Computed values

compound  functional  remark  electron barrier [eV]  hole barrier [eV]
monolayer MoSi2N4 on NiTe2  r²SCAN+rVV10 with HSE06 band edges  this method failed a lab check: a barrier's change between two contacts, against spectra  0.958  1.42